## distorted form of the adsorbate-free c-TaN(100) surface, surface Ta atom (bonded to H and 5 N; 0.5 Å below the adsorbate-free surface's top heavy atom) beside adsorbed atomic H, coverage = 0.65/nm2
RPBE ΔSCF on r2SCAN+rVV10 geometries results
remark: its lab check passed, but had no case like this; the thin slab distorts; the surface is metastable, as it has a lower form; the slab is probably too thin, so it may be 0.4 eV off; its calibration, in a metal, may not carry over
core-level Ta 4f7/2 binding energy (from the Fermi level, calibrated to one measured line): 23.56 eV